Calculated properties

Task: estimate the PET-OMAD-S+D3(BJ) (machine-learned potential) result for ordered Mg0.5Zn0.5Se (P3m1) ((0001)-plane biaxial strain: +0.8%) (remark: without LO-TO splitting).
Answer: ω_max(Γ) 300 cm^-1